DFT results

Formula  Space group  Theory  Result
orthorhombic silver copper selenide  No. 62  r2SCAN + SOC  hole-band spin splitting 0.00 meV; spin-splitting parameter α of the valence band 0.00 eV Å; conduction-band spin splitting 0.00 meV; linear spin-splitting coefficient of the conduction band 0.00 eV Å
triclinic C20H16N2O2  No. 2  r2SCAN + SOC  hole-band spin splitting 0.00 meV; spin-splitting parameter α of the valence band 0.00 eV Å; conduction-band spin splitting 0.00 meV; linear spin-splitting coefficient of the conduction band 0.00 eV Å
BaPbF6  R-3  r2SCAN + SOC  hole-band spin splitting 0.00 meV; spin-splitting parameter α of the valence band 0.00 eV Å; conduction-band spin splitting 0.00 meV; linear spin-splitting coefficient of the conduction band 0.00 eV Å
Ca4PS2Br  P2/m  r2SCAN + SOC  hole-band spin splitting 0.00 meV; spin-splitting parameter α of the valence band 0.00 eV Å; conduction-band spin splitting 0.00 meV; linear spin-splitting coefficient of the conduction band 0.00 eV Å
trigonal BiB2O4F  No. 145  r2SCAN + SOC  hole-band spin splitting 12 meV; conduction-band spin splitting 170 meV; linear spin-splitting coefficient of the conduction band 0.60 eV Å
rhombohedral RbBa3SbO6  No. 167  r2SCAN + SOC  hole-band spin splitting 0.00 meV; spin-splitting parameter α of the valence band 0.00 eV Å; conduction-band spin splitting 0.00 meV; linear spin-splitting coefficient of the conduction band 0.00 eV Å
triclinic C18H18Bi2Br6S4  No. 2  r2SCAN + SOC  hole-band spin splitting 0.00 meV; spin-splitting parameter α of the valence band 0.00 eV Å; conduction-band spin splitting 0.00 meV; linear spin-splitting coefficient of the conduction band 0.00 eV Å
Cs3Cd2GeCl9  P-3m1  r2SCAN + SOC  hole-band spin splitting 0.00 meV; spin-splitting parameter α of the valence band 0.00 eV Å; conduction-band spin splitting 0.00 meV; linear spin-splitting coefficient of the conduction band 0.00 eV Å
Ca3SiH2  Cmcm  r2SCAN + SOC  hole-band spin splitting 0.00 meV; spin-splitting parameter α of the valence band 0.00 eV Å; conduction-band spin splitting 0.00 meV; linear spin-splitting coefficient of the conduction band 0.00 eV Å
RbK2Ag3P2  R-3m  r2SCAN + SOC  hole-band spin splitting 0.00 meV; spin-splitting parameter α of the valence band 0.00 eV Å; conduction-band spin splitting 0.00 meV; linear spin-splitting coefficient of the conduction band 0.00 eV Å
monoclinic NaScCl4  No. 15  r2SCAN + SOC  hole-band spin splitting 0.00 meV; spin-splitting parameter α of the valence band 0.00 eV Å; conduction-band spin splitting 0.00 meV; linear spin-splitting coefficient of the conduction band 0.00 eV Å
orthorhombic lunar caustic  No. 18  r2SCAN + SOC  hole-band spin splitting 6 meV; spin-splitting parameter α of the valence band 0.08 eV Å; conduction-band spin splitting 2 meV